[r2SCAN+rVV10] OH-terminated amorphous HfO₂ (6.7 OH nm⁻²), (cyclopentadienyl)trimethoxohafnium adsorbed on a full inhibitor layer of aniline (bound by aniline + OH* → C6H6N* + H2O; 4.2 per nm²), 1.19 nm² cell (remark: not checked against measurements; one patch of a glass that a learned potential made): molecular adsorption energy (negative if bound) = -0.73 eV
[rev-vdW-DF2//r2SCAN+rVV10] clean (110) surface of tungsten, MoO2Br2 adsorbed on a full inhibitor layer of butanethiol (bound by BuSH → C4H9S* + ½ H2; 6.1 per nm²), less one molecule per cell,, 1.48 nm² cell (remark: not checked against measurements; it binds more strongly between the inhibitors; the adsorbed precursor is ionized, so this holds only at about one per cell; the reference layer relaxed to a lower form): molecular adsorption energy (negative if bound) = -0.88 eV
[rev-vdW-DF2//r2SCAN+rVV10] bare TiN(100) surface, Mo(CO)6 adsorbed on a full inhibitor layer of butylphosphonic acid (bound by BuPO3H2 → PC4H10O3* + ½ H2; 5.6 per nm²), less one molecule per cell,, 1.78 nm² cell (remark: not checked against measurements; its electronic state is in doubt): molecular adsorption energy (negative if bound) = -0.46 eV
[optB88-vdW//r2SCAN+rVV10] clean (0001) surface of ruthenium, bis(ethylcyclopentadienyl)ruthenium adsorbed on a full inhibitor layer of butyl(dimethylamino)dimethylsilane (bound by SiMe2(nBu)(NMe2) → SiC8H20N* + ½ H2; 1.9 per nm²), less one molecule per cell,, 1.57 nm² cell (remark: not checked against measurements; the inhibitors move aside, over an unknown barrier): molecular adsorption energy (negative if bound) = -1.01 eV
[optB88-vdW//r2SCAN+rVV10] OH-terminated amorphous SiO₂ (4.1 OH nm⁻²), tricarbonyl(trimethylenemethane)ruthenium adsorbed on a full inhibitor layer of benzoic acid (bound by PhCOOH + OH* → C7H5O2* + H2O; 3.4 per nm²), 1.45 nm² cell (remark: not checked against measurements; one patch of a glass that a learned potential made; the slab has a lower form): molecular adsorption energy (negative if bound) = -0.79 eV